Q: What does PET-OMat-S (machine-learned potential) give for Ti$_5$Mn$_4$Fe intermetallic (#123)?
A: The C$_{44}$ is 44.85 GPa, the isotropic Poisson ratio (VRH) is 0.333, the longitudinal sound velocity v$_l$ (polycrystalline) is 6.078 km s⁻¹, the polycrystalline transverse sound velocity is 3.044 km s⁻¹ and the θ$_D$^el is 429.6 K.